First-principles data

We ran r2SCAN on a carbon interstitial (Cᵢ) in β-gallia and found that its QTAIM charge of the C atom with the defect in the -1 charge state is -0.28 e and its QTAIM charge of the C atom with the defect in the -2 charge state is -0.60 e.
We ran harmonic transition-state theory on r2SCAN+rVV10//rev-vdW-DF2 on the reaction NiCp(NO)* → Ni(Cp)* + NO* on Ni/Si-terminated NiSi(111) precovered with 2.6 N(CH3)2 per nm² (surface cell area 1.16 nm²) (remark: the same calculation in rev-vdW-DF2 missed its lab check on clean surfaces' barriers; the layer rearranges into a higher form than its reference, and a lower one may exist; an adsorbed state may be short-lived; may be too fast, as any rise to the separated fragments isn't counted) and found that its decadic logarithm of the forward rate coefficient in s⁻¹ at 200 °C is 5.2, its decadic logarithm of the forward rate coefficient in s⁻¹ at 300 °C is 6.6 and its decadic logarithm of the forward rate coefficient in s⁻¹ at 400 °C is 7.6.
When Ti(NMe2)4 adsorbed on bare Cu2O(111) (molecular adsorption, coverage 0.81 nm⁻²) is calculated with r2SCAN+rVV10 (remark: partly dissociated, with a bond stretched by over 18%), the deformation energy of the substrate is 1.12 eV, the ΔE_def of the adsorbate is 3.26 eV, the ΔE_int of the deformed adsorbate and slab is -7.79 eV and the ΔE_c,nl on adsorption (nonlocal dispersion term) is -1.05 eV.
When gaseous GeCl3(OCH2CF3) (name: trichloro(2,2,2-trifluoroethoxy)germane) is calculated with G0W0@ωB97X-D3(BJ)//ωB97X-D3(BJ), the binding energy of occupied level 13, counted from the highest, with levels of like energy grouped is 15.8 eV, the binding energy of occupied level 14, counted from the highest, with levels of like energy grouped is 16.9 eV, the binding energy of occupied level 15, counted from the highest, with levels of like energy grouped is 17.0 eV, the binding energy of occupied level 16, counted from the highest, with levels of like energy grouped is 17.3 eV, the binding energy of occupied level 17, counted from the highest, with levels of like energy grouped is 18.7 eV and the binding energy of occupied level 18, counted from the highest, with levels of like energy grouped is 19.9 eV.
When the reaction S-S + HBr → S-Br + H-S of one molecule with one S-S bond in GeS₂ in the amorphous state (representative 2.06 Å S–S bond, attacked S with 1 S + 1 Ge neighbours, leaving S with 1 S + 1 Ge at 102° to the bond) is calculated with r2SCAN+rVV10 (remark: barely checked against measurements; a learned potential made the glass; probably about 0.2 eV too low, to judge by coupled cluster on molecules; the highest of 2 saddles; a higher saddle may lie on the way), the energy of the activated complex relative to the free gas and the bare glass is 1.11 eV and the energy barrier relative to the most stable pre-reaction complex at the bond is 1.61 eV.
When a vacancy on the titanium sublattice (V_{Ti}) in anatase titanium(IV) oxide (space group I4₁/amd) (total spin moment of 2 μB in the 0 charge state and 1 μB in the -1 charge state, with a metastable structure in the 0 charge state) is calculated with HISS (remark: one charge is never the lowest (negative U); one vibration describes it poorly; the carrier changes its orbital on the way; the host also self-traps holes; from an extrapolated curve; such barriers missed their lab check, and real ones can be far lower), the E_b,p (classical, CC diagram, q = -1 before capture) is 0.01 eV.
When the reaction Si-O + HBr → Si-Br + H-O of one molecule with one Si-O bond in a-SiOCN containing 11 at.% H (Si₄₀O₄₀N₁₈C₁₀H₁₄ cell) (single representative site, bond length 1.61 Å, bond angle 152° at the leaving O, nearest neighbors 2 O, 1 N and 1 C for the attacked Si and 2 Si for the leaving O) is calculated with r2SCAN+rVV10 (remark: the glass is a bond-switching model), the ΔE_ZPE (free gas + empty glass → pre-reactive complex) is 0.04 eV.
When an F atom (bonded to Xe) of intact adsorbed XeF2 on ZrO₂(1̄11) (monoclinic, hydroxylated, bridging OH at 4.5 nm⁻²) (adsorbed at a surface density of 0.75 × 10¹⁴ per cm²) is calculated with HSE06 ΔSCF on r2SCAN+rVV10 geometries (remark: its lab check passed, but had no case like this; at best metastable, as a reacted form is lower; less sure, as electrons probably drifted into a level that the hole pulls down), the F 1s core ionization energy (relative to the vacuum level of the surface with no adsorbate, calibrated using one experimental peak) is 690.01 eV.
When the 1,3-cyclohexadiene/Pt(111) adsorption system (chd: 1,3-cyclohexadiene) is calculated with rev-vdW-DF2, the ΔZPVE on adsorption is 0.02 eV, the Bader charge on the adsorbate (net) is 0.19 e, the Δφ on adsorption at 1.29 nm² per adsorbate is -1.08 eV and the highest harmonic wavenumber of the adsorbate is 3042 cm^-1.
When V_O near the interface of orthorhombic HfO₂ with its (100) face on amorphous SiO₂ (5.8 Å into the orthorhombic HfO2 from interface 1, total charge 0, reaction: among the atoms of the O vacancy + H2, a step that breaks Hf-H and forms Hf-H and Hf-H) is calculated with r2SCAN (remark: one path at one site in one model; a more direct path may be much lower; the start was held apart, and is no minimum; a doubtful saddle; no saddle lies above both ends; only H's modes are counted; not checked against measurements), the ZPE(TS) − ZPE(initial state), H isotope is 0.000 eV, the zero-point energy correction to the forward activation energy, with deuterium is 0.000 eV, the zero-point contribution to the barrier of the back reaction with hydrogen is -0.027 eV, the zero-point correction to the reverse barrier with deuterium is -0.019 eV, the change in reaction energy due to zero-point energy, for hydrogen is 0.027 eV and the ZPE correction to the reaction energy (D) is 0.019 eV.
We ran harmonic transition-state theory on RPBE//rev-vdW-DF2 on HfH(NH)F* → Hf(NH)F* + H* on Hf/N-terminated HfN(100) and found that its decadic logarithm of the forward rate coefficient in s⁻¹ at 200 °C is 1.7, its decadic logarithm of the forward rate coefficient in s⁻¹ at 300 °C is 3.6, its decadic logarithm of the forward rate coefficient in s⁻¹ at 400 °C is 5.0 and its log10 of the backward rate constant in site⁻¹ s⁻¹ at 300 °C and unit coverages is 8.6.
When the band of the antisymmetric N-C stretch of CH3 bonded to N (one mode per cell) at the reacting site after the step Ge-H* + SiMe3(NMe2) → Ge-NMe2* + SiHMe3 on 2×1-reconstructed (100) face of germanium with one hydrogen atom chemisorbed on every dimer atom (cell area 1.3 nm²) is calculated with PBEsol (remark: the product may have lower forms), the band position (harmonic approximation) is 1187 cm^-1.
When a Si atom (bonded to 2 C and 2 N, and to N of the surface) of intact adsorbed SiMe2(NMe2)2 on pristine β-Si₃N₄(0001) (adsorbed at a surface density of 0.67 × 10¹⁴ per cm²) is calculated with r2SCAN ΔSCF on r2SCAN+rVV10 geometries (remark: its lab check passed, but had no case like this; the surface is metastable, as it has a lower form; at best metastable, as a reacted form is lower), the Si 2p3/2 core ionization energy (relative to the vacuum level of the surface with no adsorbate, calibrated using one experimental peak) is 107.79 eV, the ΔBE(Si 2p3/2) vs. the substrate peak is 0.98 eV, the initial-state term of ΔE_B(Si 2p3/2) relative to the substrate line is 1.00 eV and the final-state contribution to the Si 2p3/2 core-level shift relative to the substrate peak is -0.02 eV.
When Cu on Al's site in Al4Sb3As (space group P-43m) (an ordered alloy, with the pure elements as reservoirs) is calculated with HSE06 (remark: not checked against measurements), the defect formation energy with E_F halfway between the VBM and CBM is 1.65 eV, the favoured charge state with the Fermi energy at the middle of the band gap is -1 e, the ΔE_f(q = 0) with the Fermi energy at the VBM is 2.04 eV, the ΔE_f(q = -1) with the Fermi energy at the VBM is 2.36 eV and the ΔE_f(q = -2) with the Fermi energy at the VBM is 3.20 eV.
When the C-H pair (interstitial C and interstitial H) in Co (space group Fm-3m) (108-site supercell) is calculated with RPBE on rescaled r2SCAN geometries (remark: not checked against measurements; only an order of magnitude, with no vibrational entropy), the log10 of the equilibrium association constant K = [XY]/([X][Y]) in dilute solution at 100 °C (pair and free-solute concentrations per host atom) is 1.8 and the log10 of the equilibrium association constant K = [XY]/([X][Y]) in dilute solution at 400 °C (pair and free-solute concentrations per host atom) is 1.6.
We ran HSE06 ΔSCF on r2SCAN geometries on a Zn atom (neighbours O at 1.95, 2.00, 2.14 and 2.19 Å; H at 1.65 Å; nearest metal Zn at 2.79 Å; 1.65 Å from the defect) at interstitial H (charge -1; as H on metal; nearest metals Zn at 1.7 Å, Zn at 1.8 Å, Zn at 2.4 Å, Zn at 3.0 Å and Zn at 3.3 Å) in amorphous In-Zn-O with In:Zn = 1:3 (remark: not checked against measurements; a learned potential made the glass; it may ionize in a larger cell; usually not the lowest form at this charge; without the cell's charged background, about 0.2 eV higher per unit of positive charge) and found that its ΔBE(Zn 2p) relative to the Zn mean in the defect-free film is -0.79 eV.
When an In atom (bonded to 5 O; 3.96 Å from the defect) at interstitial H (charge -1; as a hydroxyl; nearest metals In at 2.3 Å, Ga at 2.5 Å, Ga at 2.6 Å, Ga at 2.7 Å and Zn at 3.0 Å) in amorphous indium gallium zinc oxide with an atomic ratio of In:Ga:Zn = 2:3:1 is calculated with HSE06 on r2SCAN geometries (remark: such values missed their lab check, which had only other elements; a learned potential made the glass; metals trap two of the electrons, and in HSE06 such forms are almost never as stable as charge +1; includes a lasting rearrangement of the glass), the quadrupole coupling constant C_Q of ¹¹⁵In is -257 MHz.
When an O atom (bonded to 1 In and 3 Zn; 3.44 Å from the defect) at an O vacancy (charge 0; the missing O was bonded to 4 Zn; nearest metals Zn at 1.6 Å, Zn at 1.9 Å, Zn at 1.9 Å, Zn at 3.0 Å and In at 3.6 Å) in amorphous In-Ga-Zn oxide (In:Ga:Zn = 1:1:4) is calculated with r2SCAN (remark: not checked against measurements; a learned potential made the glass; with the core hole its sign may differ), the ΔE_B(O 1s, initial state) with respect to the pristine-film O average is -0.12 eV and the O 1s binding energy shift in the initial-state approximation, relative to the same atom without the defect is -0.26 eV.
We ran r2SCAN+rVV10//rev-vdW-DF2 on Zr(CH3)2Cp2 adsorbed on Si-terminated ZrSi2(021) (axes c < a < b) (remark: the same calculation in rev-vdW-DF2 missed its lab check) and found that its ΔE_ads (negative for stable adsorption) is -1.41 eV and its E_form (ref. Zr(s), CH₄(g), H₂(g)) is 10.72 eV.
When the transition state of the gas-phase protolysis TaHCp2Cl2 + HCl → TaCp2Cl3 + H2 (singlet reaction channel) is calculated with ωB97X-D3(BJ), the magnitude of the imaginary vibrational frequency is 337 cm^-1, the Ta–H distance for the extra bond between the two reactants is 2.13 Å, the MBO(Ta–H) for the additional bond between reactants 1 and 2 is 0.18 and the Hirshfeld partial charge summed over the first reactant's atoms is 0.29 e.
We ran DD-r2SCAN on lithium at the gallium position paired with boron at the gallium position (Li_{Ga}–B_{Ga}) in GaN (gallium mononitride) (total spin moment of 1 μB in the +1 charge state and 0 μB in the 0 charge state, with a metastable structure in the 0 charge state) (remark: the same atoms are lower as another defect; such values missed their lab check) and found that its emission linewidth at 0 K for electron capture by the +1 charge state is 0.40 eV.
We ran r2SCAN+rVV10 on the reaction GaCl(g) + NH2* → NH(GaHCl)* (insertion in a surface bond) at a surface Al atom on H-terminated AlN(0001) apart from the reaction site (H adatoms at 0.75 per surface atom, one of them on an adjacent Al, 1.00 nm² cell) (remark: not checked against measurements; a lower path may exist; the surface rearranged as it relaxed) and found that its E_a from the adsorbed state is 2.40 eV and its apparent barrier referenced to separated reactants is 0.09 eV.
When cubic (zinc blende) GaN with 18.8 cation% substitutional Ca and compensating N vacancies (6.25% of N sites) (relaxed lattice parameters and positions (zero stress), one Ga₃₉Ca₉N₄₅ SQS, no configurational averaging) is calculated with HSE06 on r2SCAN+rVV10 geometries (remark: this method missed its lab check), the calculated band gap E_g (counting any defect levels) is 1.7 eV.
We ran r2SCAN+rVV10 with PBEsol's Born charges and ε∞ on rock-salt BaO with 1 Ca for Ba in 16 formula units (stress-free, space group R3m, pseudocubic axes a ≤ b ≤ c, single domain at 0 K and fixed strain) (remark: this method missed its lab check; a very soft mode makes the permittivity uncertain along one axis; the cell is polar, so this may be a frozen ferroelectric's response) and found that its smallest principal component of the static permittivity tensor is 68.2, its middle principal value of the diagonalised static permittivity tensor is 108 and its static dielectric constant ε_s (largest principal component) is 108.